Computed values

a short-circuited Al(111)/wurtzite Al0.86B0.14N(0001)/Al(111) capacitor (MFM stack with abrupt interfaces, single-domain FE of 8 cation layers, lower-fraction cation in ordered zigzag chains, FCC aluminum strained to the FE lattice) was studied in r²SCAN+rVV10 (remark: the same calculation in HSE06 missed its lab check; the electrode is strained by up to 5.2%; an electrode reconstructed), where its electron barrier Φe at the interface with negative bound polarization charge equals 2.68 eV, its electron Schottky barrier height with polarization pointing toward the interface equals 2.72 eV, its depth of the valence-band maximum below the electrode Fermi level (P away from the interface) equals 2.46 eV and its Schottky barrier for holes ΦBp (P toward the contact) equals 2.43 eV. Within r2SCAN, oxygen vacancy (V_O) in amorphous indium hafnium zinc oxide with In:Hf:Zn = 3:1:2 (remark: a learned potential made the glass; probably too shallow; leaves out levels buried in the valence band; some of its traps are shallow in r2SCAN, and may ionise in a larger cell) is found to have a standard deviation over sites of the occupied Kohn-Sham defect level, charge 0 of 0.37 eV. The V(C)-Al(Si) associate in beta-SiC (charge-state-specific ground-state geometry) was studied in r2SCAN (remark: not checked against measurements), where its relaxation volume in charge state 0 equals 1.5 Å3, its (dE_f/dε_∥)_min over orientations, (001) biaxial strain, tension positive, q = 0 equals -67 meV/%, its max. slope of formation energy vs. (001) biaxial tensile strain across orientational variants of the defect, charge 0 equals 48 meV/%, its strain sensitivity of the defect formation energy under [110] uniaxial tensile stress, signed minimum over orientations (q = 0) equals -78 meV/% and its strain derivative of the defect formation energy for uniaxial stress along [110] (tensile strain positive), charge state 0, maximum over defect orientations equals 39 meV/%. The V(O)-Sc(Hf) associate in baddeleyite-type HfO2 (charge 0, spin 1/2, on the O site with 3 Hf at a mean 2.08 Å, about C1 symmetry, nucleus: Hf with 6 O at 2.04 to 2.22 Å, 3.43 Å from the atom with the most spin) was studied in HSE06 (remark: hardly checked against measurements for such a metal; the orbital term is left out, and may be large; the isotropic part lacks core polarization), where its Hf-177 isotropic HFCC equals 83.4 MHz and its ¹⁷⁷Hf dipolar HFC A_dip (A∥ = A_iso + 2A_dip) equals 9.77 MHz. Within r2SCAN, a Ga atom (bonded to 4 O; 3.90 Å from the defect) at an O vacancy with one H 2.7 Å away (charge -1; as H on metal; the missing O was bonded to 1 In and 2 Zn; the metals nearest to the vacant site are Zn at 1.2 Å, Zn at 1.8 Å, In at 2.3 Å, Ga at 2.9 Å and Ga at 2.9 Å) in amorphous InGaZnO4 (a-InGaZnO4) (remark: such values missed their lab check; a learned potential made the glass; metals trap two of the electrons, and in HSE06 such forms are almost never as stable as charge +1) is found to have a ⁷¹Ga NMR quadrupolar coupling parameter C_Q of 11.5 MHz and a quadrupole asymmetry parameter η of 0.29. The band of the bend of NH bonded to two Si (the higher in wavenumber of 2 such; one mode per cell) at the reacting site before the step O-H* + Hf(NMe2)4 → O-Hf(NMe2)3* + HNMe2 on β-Si3N4(0001) with 6.0 OH and 6.0 NH per nm² (1.5 nm² cell) was studied in r²SCAN+rVV10 (remark: not checked against measurements), where its IR band intensity per simulation cell (electric field along the surface normal) equals 13 km/mol. The V(O)-V(O) associate in zircon-type ZrSiO4 (charge +1, spin 1/2, about C2v symmetry, nucleus: Zr with 7 O at 2.05 to 2.25 Å, 3.7 Å from the atom with the most spin, mean of 2 alike) was studied in DD-PBE0 on HSE06 geometries, where its spin-up minus spin-down electron count in the atom's Voronoi cell equals 0.104 electrons. Within optB88-vdW//rev-vdW-DF2, the reaction TiCpCl3* + Si* → TiCpCl2* + SiCl* on Si-terminated C54-TiSi2(111) precovered with 8.8 Si per nm² (1.82 nm² cell) (remark: the same calculation in rev-vdW-DF2 missed its lab check on clean surfaces' barriers; the saddle has no imaginary mode on a rigid slab; the surface itself rearranges; the search may have missed a lower arrangement of the layer; the clean surface's cell may differ in width; the clean surface's value is doubtful) is found to have an ETS(covered) − ETS(clean), both relative to the gas phase of 0.35 eV. Within r²SCAN on HSE06 geometries, Ti(Mg) in MgO (charge +1, spin 1/2, about D4h symmetry, nucleus: Mg with 6 O at 2.08 to 2.13 Å, 3.0 Å from the atom with the most spin, mean of 4 alike) is found to have a CQ(²⁵Mg) of -0.80 MHz and a spin-up minus spin-down electron count in the atom's Voronoi cell of 0.002 electrons. An O atom (bonded to 3 Ga; 3.17 Å from the defect) at an O vacancy holding one H (charge -1; as H on metal; the missing O was bonded to 3 Ga; nearest metals Ga at 2.0 Å, Ga at 2.2 Å, Ga at 2.2 Å, Ga at 3.4 Å and In at 3.5 Å) in amorphous In-Ga oxide (In:Ga = 1:5) was studied in r2SCAN (remark: such values missed their lab check; a learned potential made the glass; it may ionize in a larger cell; metals trap two of the electrons, and in HSE06 such forms are almost never as stable as charge +1), where its ¹⁷O C_Q equals 5.40 MHz and its quadrupole asymmetry parameter η equals 0.72. Within r2SCAN, an In atom (bonded to 5 O; to 6 O without the defect; 2.81 Å from the defect) at an O vacancy (charge +2; the missing O was bonded to 2 In and 2 Zn; nearest metals In at 2.4 Å, Zn at 2.5 Å, Zn at 2.7 Å, In at 2.8 Å and Zn at 2.9 Å) in amorphous oxide of In and Zn in the atomic ratio 1:2 (remark: such values missed their lab check, which had only other elements; a learned potential made the glass; includes a lasting rearrangement of the glass) is found to have a nuclear quadrupole interaction constant C_Q(¹¹⁵In) of 196 MHz and a quadrupole asymmetry parameter η of 0.38. Within HSE06 (relaxed in HSE06) + transition-state theory with r²SCAN prefactors, amorphous gallium zinc oxide (Ga:Zn = 5:1 in atomic ratio) with interstitial hydrogen (number of atoms: 174, sample index: 6) (remark: a learned potential made the glass; the activation energy is too high, to judge by measurements) is found to have a lg(D / cm² s⁻¹) at 100 °C for q = +1 of -24.3, a lg(D / cm² s⁻¹) at 200 °C for q = +1 of -19.4 and a lg(D / cm² s⁻¹) at 300 °C for q = +1 of -16.1. Within r²SCAN+rVV10, the band of the wag of CH2 bonded to C and Ru (the higher in wavenumber of 2 such; one mode per cell) at the reacting site after the step O-H* + Ru(EtCp)(dmpd) → O-Ru(dmpd)* + EtCpH (dmpd = 2,4-dimethylpentadienyl) on hydroxylated (101) face of α-cristobalite SiO2 with 4.9 OH nm⁻² present as single silanols (1.6 nm² supercell) (remark: not checked against measurements; the product may have lower forms) is found to have an IR band intensity per simulation cell (electric field along the surface normal) of 0.1 km/mol. Within LAK on r²SCAN geometries, an O atom (bonded to 3 Ga at 1.86 to 1.94 Å) in a-InGaZnO (In:Ga:Zn = 1:3:2) (sample 6, generated by quenching, no defect introduced) (remark: such values missed their lab check; a learned potential made the glass) is found to have a ¹⁷O C_Q of 4.20 MHz. Within r2SCAN, Cl_Mo at the coincidence interface of tetragonal MoSi2(110) with elemental Ru(0001) (solute coverage 1 atom per 1.24 nm², 7:19 coincidence cell, 4.2° rotation, Ru strained 1.6% and 1.3%) (remark: not checked against measurements; an idealized interface, with no sites tried inside the Ru) is found to have a solute segregation energy to the energetically preferred site from a substitutional site in bulk MoSi2 (negative if bound) of -3.20 eV. Within DD-r²SCAN, the O(i)-Al(Si) associate in Si (spin magnetic moments of 0 and 1 μB in charge states +1 and 0, respectively) (remark: one charge is never the lowest (negative U); one vibration describes it poorly; from an extrapolated curve; such values missed their lab check) is found to have an electron–phonon coupling strength (Huang–Rhys factor) in charge state +1, from the geometry of charge state 0 of 16 and an electron–phonon coupling strength (Huang–Rhys factor) in charge state 0, from the geometry of charge state +1 of 44. Within r²SCAN with HSE06 band edges, Sb(Al) in Al3InP4 (space group P-43m) (ordered alloy) (remark: a charge may not be stable; the host's gap may be too narrow) is found to have a transition level ε(-1/0) measured from the VBM of 2.37 eV and a transition level ε(-1/0) measured down from the CBM of 0.04 eV. polar orthorhombic (Pca21) ZrO2 with Se on 3.12% of the anion sites (Zr32O62Se2 simulation cell under stress-free conditions, homogeneous 180° switching with the roles of the ferroelectric and spacer layers reversed) was studied in PBEsol (remark: the same calculation in r2SCAN+rVV10 missed its lab check; real films switch at far lower fields), where its forward intrinsic coercive field (maximum-slope estimate from the switching path) equals 13.1 MV/cm and its backward intrinsic coercive field (maximum-slope estimate from the switching path) equals 8.9 MV/cm. The V(As)-Be(Ga) associate in GaAs (m = 1 μB (q = +1) and 0 μB (q = 0), metastable geometry for q = +1 and 0) was studied in r2SCAN (remark: one charge is never the lowest (negative U); one charge would lose its carrier to a band; this method missed its lab check), where its transition level ε(0/+1) measured from the VBM equals -0.10 eV and its transition level ε(0/+1) measured down from the CBM equals 1.06 eV. BP (F-43m) with Si replacing 1.56% of the B atoms (6.7×10²⁰ cm⁻³) (periodically repeated neutral dopants, lattice constants fixed at the undoped r2SCAN values, no SOC) was studied in HSE06 on r²SCAN geometries (remark: not checked against measurements), where its Fermi energy referenced to the CBM (RBA, dopant-free host, same electron density) equals 0.200 eV and its Fermi-level density of states N(EF) for the same number of electrons in rigid host bands equals 5.2e+21 per eV per cm³. Within r²SCAN + T-matrix and Boltzmann transport, I(C) in diamond (C) (charge state +2, 1 unpaired electron, free-carrier scattering neglected, defect concentration 1 × 10²⁰ cm⁻³) (remark: this method missed its lab check on dopants that give free carriers; leaves out scattering by the defect's spin or reorientation) is found to have a lattice thermal conductivity at 300 K with a boundary scattering length of 20 nm of 56.7 W/m-K, a lattice thermal conductivity at 300 K with a boundary scattering length of 100 nm of 130 W/m-K and a lattice thermal conductivity at 300 K with a boundary scattering length of 1000 nm of 201 W/m-K. a Ge monomer on the bare WC(0001) surface with W termination was studied in r²SCAN+rVV10 (remark: this method missed its lab check on barriers), where its hopping diffusion barrier E_hop along the lowest-barrier direction equals 0.308 eV. Within DD-RSH-CAM, Gd(Al) in Al7ScN8 (space group Cm) (chemically ordered alloy, 2a site, 4 N neighbors, mean bond length 1.91 Å) (remark: a charge may not be stable; 4f levels left out) is found to have a transition level ε(-1/0) measured from the VBM of 5.91 eV and a transition level ε(-1/0) measured down from the CBM of 0.09 eV. Within harmonic transition-state theory on r²SCAN+rVV10//rev-vdW-DF2, the breakup of surface-bound (CH3)2NNH2 into adsorbed N(CH3)2 and NH2 fragments on the (0001) face of ruthenium already carrying 5.9 CH3 per square nanometer (1.02 nm² surface supercell) (remark: the same calculation in rev-vdW-DF2 missed its lab check on clean surfaces' barriers; may be too fast, as any rise to the separated fragments isn't counted) is found to have a decadic logarithm of the forward rate coefficient in s⁻¹ at 200 °C of 7.2, a decadic logarithm of the forward rate coefficient in s⁻¹ at 300 °C of 8.1 and a decadic logarithm of the forward rate coefficient in s⁻¹ at 400 °C of 8.7.